Calculated properties

Compound, Space group, System, Functional, Remark, "Equilibrium activation energy of diffusion by Hf vacancies, from its most stable site (Hf-rich) [eV]", "Equilibrium activation energy of diffusion by N vacancies, from its most stable site (Hf-rich) [eV]", "Equilibrium activation energy of diffusion by Hf vacancies, from its most stable site (N-rich) [eV]", "Equilibrium activation energy of diffusion by N vacancies, from its most stable site (N-rich) [eV]"
HfN, Fm-3m, "dissolved Zn, rich limits set by the pure elements or spontaneous vacancies, ignoring other compounds", optB86b-vdW on r2SCAN geometries, the same calculation in r2SCAN missed its lab check, 5.39, 3.52, 3.73, 8.49